trigonal Tl2Ga2SSe3 [#156], at 1 GPa / HSE (remark: doubtful: the step to a band edge, which was taken from another method's bands, may not hold here) / theoretical band gap Eg 0.46 eV
Cd2ZnS2Se [I-4m2], -0.5% biaxial strain in the (001) plane / GGA-PBEsol / energy relative to the unstrained structure 0.268 meV atom⁻¹ / mean in-plane stress σ∥ (positive = tensile) -0.286 GPa
theta-tantalum nitride / vdW-DF / DOS near EF (about ±0.2 eV) 0.034 states/eV per atom
Ni21Sn2P6 [Fm-3m] / GGA-PBE / total magnetic moment per atom 0.00 μB/atom